With DFT (r2SCAN), we obtain for Ba3Hf2O7 (No. 139) a phononic thermal conductivity κph parallel to the crystallographic a axis at 300 K from the BTE at the r2SCAN level of 5.06 W/m-K, a lattice contribution to the thermal conductivity along b at 300 K (Boltzmann transport, r2SCAN meta-GGA) of 5.06 W/m-K, a c-axis κ_lat at 300 K from first-principles Boltzmann transport (r²SCAN) of 2.67 W/m-K, a MFP below which phonons contribute 50% of κ_lat at 300 K (r²SCAN, BTE) of 17.1 nm, an average LTC at 300 K excluding isotope scattering, from r2SCAN Boltzmann transport calculations of 4.27 W/m-K and a Γ_4ph/Γ_total of heat-carrying phonons at 300 K (r2SCAN, BTE) of 15.6 %.
With r2SCAN+rVV10, we obtain for BiScTe3 (No. 160) a phononic thermal conductivity κph parallel to the crystallographic a axis at 300 K from the BTE at the r2SCAN level of 3.03 W/m-K, a lattice contribution to the thermal conductivity along b at 300 K (Boltzmann transport, r2SCAN meta-GGA) of 3.03 W/m-K, a c-axis κ_lat at 300 K from first-principles Boltzmann transport (r²SCAN) of 0.98 W/m-K, a MFP below which phonons contribute 50% of κ_lat at 300 K (r²SCAN, BTE) of 36.8 nm, a Γ_4ph/Γ_total of heat-carrying phonons at 300 K (r2SCAN, BTE) of 8.0 % and a κ_lat along the highest-conductivity axis (T = 300 K, r2SCAN+rVV10) of 3.0 W/m-K.
Measurements on MnTe (P63/mmc) find a thermal conductivity of 0.013 W/(cm K) (298 K, stoichiometric). Calculations on rock-salt MnTe (No. 225) with r2SCAN+rVV10 (remark: without scattering by spins) yield a phononic thermal conductivity κph parallel to the crystallographic a axis at 300 K from the BTE at the r2SCAN level of 3.20 W/m-K, a lattice contribution to the thermal conductivity along b at 300 K (Boltzmann transport, r2SCAN meta-GGA) of 3.20 W/m-K, a c-axis κ_lat at 300 K from first-principles Boltzmann transport (r²SCAN) of 3.20 W/m-K, an average LTC at 300 K excluding isotope scattering, from r2SCAN Boltzmann transport calculations of 3.22 W/m-K and a largest eigenvalue of κ_lat (r2SCAN, phonon BTE, T = 300 K) of 3.20 W/m-K.
With r2SCAN+rVV10, we obtain for K2TeSe3 (No. 14) a phononic thermal conductivity κph parallel to the crystallographic a axis at 300 K from the BTE at the r2SCAN level of 0.37 W/m-K, a lattice contribution to the thermal conductivity along b at 300 K (Boltzmann transport, r2SCAN meta-GGA) of 0.82 W/m-K, a c-axis κ_lat at 300 K from first-principles Boltzmann transport (r²SCAN) of 0.56 W/m-K, a MFP below which phonons contribute 50% of κ_lat at 300 K (r²SCAN, BTE) of 4.3 nm, an average LTC at 300 K excluding isotope scattering, from r2SCAN Boltzmann transport calculations of 0.58 W/m-K and a Γ_4ph/Γ_total of heat-carrying phonons at 300 K (r2SCAN, BTE) of 17.3 %.
With r2SCAN+rVV10, we obtain for NaGaTe2 (No. 140) a phononic thermal conductivity κph parallel to the crystallographic a axis at 300 K from the BTE at the r2SCAN level of 0.56 W/m-K, a lattice contribution to the thermal conductivity along b at 300 K (Boltzmann transport, r2SCAN meta-GGA) of 0.56 W/m-K, a c-axis κ_lat at 300 K from first-principles Boltzmann transport (r²SCAN) of 2.10 W/m-K, a MFP below which phonons contribute 50% of κ_lat at 300 K (r²SCAN, BTE) of 6.5 nm, an average LTC at 300 K excluding isotope scattering, from r2SCAN Boltzmann transport calculations of 1.10 W/m-K and a Γ_4ph/Γ_total of heat-carrying phonons at 300 K (r2SCAN, BTE) of 27.4 %.
Calculations on HgBeTe2 (No. 122) with DFT (r2SCAN) yield a phononic thermal conductivity κph parallel to the crystallographic a axis at 300 K from the BTE at the r2SCAN level of 1.71 W/m-K, a lattice contribution to the thermal conductivity along b at 300 K (Boltzmann transport, r2SCAN meta-GGA) of 1.71 W/m-K, a c-axis κ_lat at 300 K from first-principles Boltzmann transport (r²SCAN) of 1.56 W/m-K, a MFP below which phonons contribute 50% of κ_lat at 300 K (r²SCAN, BTE) of 127.3 nm, an average LTC at 300 K excluding isotope scattering, from r2SCAN Boltzmann transport calculations of 1.66 W/m-K and a Γ_4ph/Γ_total of heat-carrying phonons at 300 K (r2SCAN, BTE) of 22.5 %.
With r2SCAN+rVV10, we obtain for zinc-blende BePo (No. 216) a phononic thermal conductivity κph parallel to the crystallographic a axis at 300 K from the BTE at the r2SCAN level of 53.77 W/m-K, a lattice contribution to the thermal conductivity along b at 300 K (Boltzmann transport, r2SCAN meta-GGA) of 53.77 W/m-K, a c-axis κ_lat at 300 K from first-principles Boltzmann transport (r²SCAN) of 53.77 W/m-K, a MFP below which phonons contribute 50% of κ_lat at 300 K (r²SCAN, BTE) of 165.9 nm, an average LTC at 300 K excluding isotope scattering, from r2SCAN Boltzmann transport calculations of 53.77 W/m-K and a Γ_4ph/Γ_total of heat-carrying phonons at 300 K (r2SCAN, BTE) of 13.3 %.
Calculations on Sm2(CN2)3 (No. 167) with DFT (r2SCAN) yield a phononic thermal conductivity κph parallel to the crystallographic a axis at 300 K from the BTE at the r2SCAN level of 1.48 W/m-K, a lattice contribution to the thermal conductivity along b at 300 K (Boltzmann transport, r2SCAN meta-GGA) of 1.48 W/m-K, a c-axis κ_lat at 300 K from first-principles Boltzmann transport (r²SCAN) of 2.75 W/m-K, a MFP below which phonons contribute 50% of κ_lat at 300 K (r²SCAN, BTE) of 11.9 nm, an average LTC at 300 K excluding isotope scattering, from r2SCAN Boltzmann transport calculations of 1.91 W/m-K and a Γ_4ph/Γ_total of heat-carrying phonons at 300 K (r2SCAN, BTE) of 43.6 %.
With DFT (r2SCAN), we obtain for stannite Ag2ZnSnS4 a phononic thermal conductivity κph parallel to the crystallographic a axis at 300 K from the BTE at the r2SCAN level of 1.58 W/m-K, a lattice contribution to the thermal conductivity along b at 300 K (Boltzmann transport, r2SCAN meta-GGA) of 1.58 W/m-K, a c-axis κ_lat at 300 K from first-principles Boltzmann transport (r²SCAN) of 0.84 W/m-K, a MFP below which phonons contribute 50% of κ_lat at 300 K (r²SCAN, BTE) of 7.4 nm, an average LTC at 300 K excluding isotope scattering, from r2SCAN Boltzmann transport calculations of 1.34 W/m-K and a 4ph share of heat-carrying phonon scattering at T = 300 K in r2SCAN of 31.8 %.
Calculations on AsSe2 (P21) with r2SCAN+rVV10 yield a phononic thermal conductivity κph parallel to the crystallographic a axis at 300 K from the BTE at the r2SCAN level of 1.10 W/m-K, a lattice contribution to the thermal conductivity along b at 300 K (Boltzmann transport, r2SCAN meta-GGA) of 0.73 W/m-K, a c-axis κ_lat at 300 K from first-principles Boltzmann transport (r²SCAN) of 1.22 W/m-K, a MFP below which phonons contribute 50% of κ_lat at 300 K (r²SCAN, BTE) of 24.0 nm, an average LTC at 300 K excluding isotope scattering, from r2SCAN Boltzmann transport calculations of 1.06 W/m-K and a Γ_4ph/Γ_total of heat-carrying phonons at 300 K (r2SCAN, BTE) of 6.9 %.
Calculations on La4Se7S (No. 1) with DFT (r2SCAN) yield a phononic thermal conductivity κph parallel to the crystallographic a axis at 300 K from the BTE at the r2SCAN level of 1.94 W/m-K, a lattice contribution to the thermal conductivity along b at 300 K (Boltzmann transport, r2SCAN meta-GGA) of 1.71 W/m-K, a c-axis κ_lat at 300 K from first-principles Boltzmann transport (r²SCAN) of 1.94 W/m-K, a MFP below which phonons contribute 50% of κ_lat at 300 K (r²SCAN, BTE) of 19.0 nm, an average LTC at 300 K excluding isotope scattering, from r2SCAN Boltzmann transport calculations of 1.88 W/m-K and a Γ_4ph/Γ_total of heat-carrying phonons at 300 K (r2SCAN, BTE) of 6.1 %.
Calculations on AgCuAl2Te4 (I-4) with r2SCAN+rVV10 yield a phononic thermal conductivity κph parallel to the crystallographic a axis at 300 K from the BTE at the r2SCAN level of 4.18 W/m-K, a lattice contribution to the thermal conductivity along b at 300 K (Boltzmann transport, r2SCAN meta-GGA) of 4.18 W/m-K, a c-axis κ_lat at 300 K from first-principles Boltzmann transport (r²SCAN) of 3.40 W/m-K, a MFP below which phonons contribute 50% of κ_lat at 300 K (r²SCAN, BTE) of 132.9 nm, an average LTC at 300 K excluding isotope scattering, from r2SCAN Boltzmann transport calculations of 3.96 W/m-K and a Γ_4ph/Γ_total of heat-carrying phonons at 300 K (r2SCAN, BTE) of 20.0 %.